Calculated properties

Compound, Symmetry, System, Theory, Remark, Density of electronic states g(E) within roughly 0.2 eV on either side of the Fermi level [states/eV per atom]
HgTlF6, P-1, "nanosheet, 1 layer", SOGGA, "doubtful: the average over energy may be far from the value at the Fermi level itself, and can even change the other way", 0.560